DFT results

Crystal & Case & Functional & Remark & log10 of the reactive sticking coefficient at 300 °C, neglecting site blocking by the layer \\
\hline
H loss from adsorbed HCOOH to give COOH* and H* on Ru(0001) after preadsorption of 1.9 C5H5 per nm² & 1.59 nm² cell & harmonic transition-state theory on rev-vdW-DF2 & this method missed its lab check on clean surfaces' barriers; any barrier to entering the layer is left out & 0.0 \\
elementary step HCHO* → CH2* + O* on CO-covered Mo(110) with 12.5 preadsorbed CO per nm² & 1.12 nm² cell & harmonic transition-state theory on r2SCAN+rVV10//rev-vdW-DF2 & the same calculation in rev-vdW-DF2 missed its lab check on clean surfaces' barriers; any barrier to entering the layer is left out & -0.3 \\
adsorbed H2O2 → adsorbed OOH + adsorbed H on Rh(111) bearing 2.5 Me-amd ligands per nm² & 1.57 nm² cell, Me-amd: N,N'-dimethylacetamidinate & harmonic transition-state theory on RPBE//rev-vdW-DF2 & any barrier to entering the layer is left out; may be too fast, as any rise to the separated fragments isn't counted; a reactant or product has no intact minimum & -7.2 \\